Computed values

Ta2Ni3PdAu2 (space group Ibam, no. 72), Ibam order with 50% unlike pairs; r²SCAN+rVV10 (remark: doubtful: it includes the strain energy of another functional's geometry); energy relative to the C222 order -6.779 meV/atom
Ca2Al3Ga5 (space group Pm); r²SCAN (remark: doubtful); energy relative to the C222 order 30.16 meV/atom